| Compound | Method | Remark | Result |
|---|---|---|---|
| gas-phase reaction Si2Cl6 + H2O → SiCl3(OH) + SiHCl3 | ωB97M-V//PBE0-D3(BJ) | not checked against measurements; the barrier from the reactants' complex may be much higher | activation enthalpy at 298 K (one step, from separated reactants) 143.6 kJ/mol; Gibbs energy of activation at 298 K and 1 bar (one step, from separated reactants) 184 kJ/mol; Gibbs energy of activation at 500 K and 1 bar (one step, from separated reactants) 213 kJ/mol; Gibbs energy of activation at 700 K and 1 bar (one step, from separated reactants) 241 kJ/mol |
| gas-phase reaction AlH(CH3)Cl → AlCl + CH4 | r2SCAN+rVV10//PBE0-D3(BJ) | the same calculation in ωB97M-V missed its lab check on main-group barriers | activation enthalpy at 298 K (one step) 313.3 kJ/mol |